Simulation summary

Formula & Symmetry & Method & Remark & Energy of mixing from SrHfBi6 and SrHfSb6 in the P4/mmm structure [meV/atom] \\
\hline
SrHfBi2Sb4 & P4/mmm & DFT (PBEsol) & doubtful: the cell and its end members may not have kept one structure & -19.27 \\